First-principles data

At the RPBE level, Pd diffusion along the coincident-site Rh(111)/SiO₂(0001) heterointerface (O-terminated α-quartz SiO₂) (coincidence-site match of 13:4 surface cells, θ = 13.9°, SiO₂ strain -1.5%, -1.5%) (remark: the same calculation in r2SCAN missed its lab check; an idealized interface) shows a ΔE_sub of Pd relative to the most stable Pd state there of 0.00 eV, a ΔE(Pd_Rh–V_Rh) vs. the lowest-energy Pd configuration there of 0.11 eV and an E(Pd interstitial or interstitialcy) − E(most stable Pd state there) of 1.15 eV.